Computed values

reaction of adsorbed MoI4 with adsorbed SiI3 to adsorbed MoI3 and adsorbed SiI4 on Mo/Si-terminated tetragonal MoSi2(110)
functional: harmonic transition-state theory on RPBE//rev-vdW-DF2
remark: close to its periodic image, so may depend on the cell's size; no saddle was found on the path
log10 of the forward rate constant in s⁻¹ at 200 °C, per site at unit coverages: 0.3
log10 of the forward rate constant in s⁻¹ at 300 °C, per site at unit coverages: 2.7
log10 of the forward rate constant in s⁻¹ at 400 °C, per site at unit coverages: 4.3
log10 of the reverse rate constant in s⁻¹ at 300 °C, per site at unit coverages: 11.1

reaction chd* → cyclo[CH2CHCHCHCHCH]* + H* on Rh(111) precovered with 2.5 Me-amd per nm², 1.57 nm² cell, Me-amd: N,N'-dimethylacetamidinate, chd: 1,3-cyclohexadiene
functional: harmonic transition-state theory on r²SCAN+rVV10//rev-vdW-DF2
remark: the same calculation in rev-vdW-DF2 missed its lab check on clean surfaces' barriers; the slab's lower magnetic state isn't used; may be too fast, as any rise to the separated fragments isn't counted
base-10 logarithm of the forward reaction rate constant in s⁻¹ at 200 °C: 11.0
base-10 logarithm of the forward reaction rate constant in s⁻¹ at 300 °C: 11.4
base-10 logarithm of the forward reaction rate constant in s⁻¹ at 400 °C: 11.6

reaction MoH2Cp2* + H* → MoH2(Cp)* + CpH* on Mo(110) precovered with 4.6 H per nm², supercell area of 1.75 nm²
functional: harmonic transition-state theory on optB88-vdW//rev-vdW-DF2
remark: the same calculation in rev-vdW-DF2 missed its lab check on clean surfaces' barriers; an adsorbate's ring lies on the surface, and has nearly left its metal; the barrier may be too low, as DFT didn't follow the whole path; DFT didn't follow the whole path; may be too fast, as any rise to the separated fragments isn't counted
log10 of the forward rate constant in s⁻¹ at 200 °C, per site at unit coverages: 0.4

elementary step *CH3NC(CH3)N → *CH3CNCH3 + *N on the Ni/Si-terminated (010) facet of NiSi in the cell setting with b < a < c
functional: harmonic transition-state theory on optB88-vdW//rev-vdW-DF2
remark: the same calculation in rev-vdW-DF2 missed its lab check on barriers
base-10 logarithm of the forward reaction rate constant in s⁻¹ at 200 °C: 2.4
base-10 logarithm of the forward reaction rate constant in s⁻¹ at 300 °C: 4.1
base-10 logarithm of the forward reaction rate constant in s⁻¹ at 400 °C: 5.4
log10 of the reverse rate constant in s⁻¹ at 300 °C, per site at unit coverages: -0.6

reaction Ru(EtCp)(dmpd)* + O* → Ru(CH3C(CH)CHC(CH2)CH3)(EtCp)* + OH* on Ru(10-15) precovered with 5.9 O per nm², 1.69 nm² cell, dmpd: 2,4-dimethylpentadienyl
functional: harmonic transition-state theory on RPBE//rev-vdW-DF2
remark: the layer rearranges into a higher form than its reference, and a lower one may exist; the barrier may be far too high, as the path may not begin at the reactant's lowest pose; the search may have missed a lower arrangement of the layer; may be too fast, as any rise to the separated fragments isn't counted
log10 of the forward rate constant in s⁻¹ at 200 °C, per site at unit coverages: -14.8
log10 of the forward rate constant in s⁻¹ at 300 °C, per site at unit coverages: -10.0
log10 of the forward rate constant in s⁻¹ at 400 °C, per site at unit coverages: -6.6

reaction SiH3Cl* → SiH2Cl* + H* on Si-terminated IrSi(011) (axes b < a < c) precovered with 2.5 CH2CHCH2 per nm², supercell area of 1.57 nm²
functional: harmonic transition-state theory on RPBE//rev-vdW-DF2
remark: the layer rearranges into a higher form than its reference, and a lower one may exist; DFT didn't follow the whole path; the reactant is unbound in this method, so this means little
base-10 logarithm of the forward reaction rate constant in s⁻¹ at 200 °C: 0.9
base-10 logarithm of the forward reaction rate constant in s⁻¹ at 300 °C: 2.7
base-10 logarithm of the forward reaction rate constant in s⁻¹ at 400 °C: 4.0

the reaction CH3CCHC(CH2)O* → CH3CCHCCH2* + O* on Al/Cu-terminated θ-CuAl2(101)
functional: harmonic transition-state theory on optB88-vdW//rev-vdW-DF2
remark: the same calculation in rev-vdW-DF2 missed its lab check on barriers
base-10 logarithm of the forward reaction rate constant in s⁻¹ at 200 °C: 10.0
base-10 logarithm of the forward reaction rate constant in s⁻¹ at 300 °C: 10.6
base-10 logarithm of the forward reaction rate constant in s⁻¹ at 400 °C: 11.0
log10 of the reverse rate constant in s⁻¹ at 300 °C, per site at unit coverages: 0.6

Ti(CH3)* dissociation to Ti* + CH3* over Si/Ti-terminated Ti5Si3(0001)
functional: harmonic transition-state theory on rev-vdW-DF2
remark: this method missed its lab check on barriers; the program warned about an electronic state
base-10 logarithm of the forward reaction rate constant in s⁻¹ at 200 °C: 5.8
base-10 logarithm of the forward reaction rate constant in s⁻¹ at 300 °C: 7.0
base-10 logarithm of the forward reaction rate constant in s⁻¹ at 400 °C: 7.8
log10 of the reverse rate constant in s⁻¹ at 300 °C, per site at unit coverages: 3.1

the reaction HfCp(NH)Cl2* → Hf(HCl)CpNCl* on Hf/N-terminated HfN(100)
functional: harmonic transition-state theory on optB88-vdW//rev-vdW-DF2
remark: the same calculation in rev-vdW-DF2 missed its lab check on barriers; no saddle, and the path may rise further
base-10 logarithm of the forward reaction rate constant in s⁻¹ at 200 °C: -18.6
base-10 logarithm of the forward reaction rate constant in s⁻¹ at 300 °C: -12.8
base-10 logarithm of the forward reaction rate constant in s⁻¹ at 400 °C: -8.7
common logarithm of the rate constant of the back reaction in s⁻¹ at 300 °C: 11.6

SiH3N(CH3)2(ads) → N(CH3)2(ads) + SiH3(ads) on Si-terminated TiSi2(111) (C54 phase) precovered with 4.4×10¹⁴ CH3CH(CH3)O per cm², supercell area of 1.36 nm²
functional: harmonic transition-state theory on optB88-vdW//rev-vdW-DF2
remark: the same calculation in rev-vdW-DF2 missed its lab check on clean surfaces' barriers; the surface itself rearranges; the layer rearranges into a lower form than its reference; an adsorbed state may be short-lived; it may split as it lands; the layer has a lower arrangement that the search missed; counts from the reactant's rearranged layer; the top may be too high, as its layer is in a higher form than the reactant's; the search may have missed a lower arrangement of the layer; may be too fast, as any rise to the separated fragments isn't counted
base-10 logarithm of the forward reaction rate constant in s⁻¹ at 200 °C: -23.0
base-10 logarithm of the forward reaction rate constant in s⁻¹ at 300 °C: -17.3
base-10 logarithm of the forward reaction rate constant in s⁻¹ at 400 °C: -13.3

the reaction TiF4* → TiF3* + F* on Al-terminated Al3Ti(110) precovered with 17.1 H per nm², 1.4 nm² cell
functional: harmonic transition-state theory on r²SCAN+rVV10//rev-vdW-DF2
remark: the same calculation in rev-vdW-DF2 missed its lab check on clean surfaces' barriers; the layer rearranges into a higher form than its reference, and a lower one may exist; the search may have missed a lower arrangement of the layer; may be too fast, as any rise to the separated fragments isn't counted
base-10 logarithm of the forward reaction rate constant in s⁻¹ at 200 °C: 10.3
base-10 logarithm of the forward reaction rate constant in s⁻¹ at 300 °C: 10.4
base-10 logarithm of the forward reaction rate constant in s⁻¹ at 400 °C: 10.5
base-10 logarithm of the reaction probability per incident gas molecule at 300 °C, if not blocked by the layer: 0.0

ScBr3* → ScBr2* + Br* on Al/Sc-terminated Al3Sc(111) with 5.2 preadsorbed C2H5 per nm², supercell area of 1.16 nm²
functional: harmonic transition-state theory on r²SCAN+rVV10//rev-vdW-DF2
remark: the same calculation in rev-vdW-DF2 missed its lab check on clean surfaces' barriers; the layer rearranges into a higher form than its reference, and a lower one may exist; getting through the layer probably has a higher barrier; may be too fast, as any rise to the separated fragments isn't counted
base-10 logarithm of the forward reaction rate constant in s⁻¹ at 200 °C: 3.2
base-10 logarithm of the forward reaction rate constant in s⁻¹ at 300 °C: 4.7
base-10 logarithm of the forward reaction rate constant in s⁻¹ at 400 °C: 5.8
base-10 logarithm of the reaction probability per incident gas molecule at 300 °C, if not blocked by the layer: -0.5